Simulation summary

Compound & System & Theory & Total spin magnetic moment [μ_B] \\
\hline
one F atom on free-standing graphene with a six-atom hole (one ring) whose 6 rim atoms each carry one F & where it lands & RPBE-D3(0) on r2SCAN+rVV10 geometries & 0.93 \\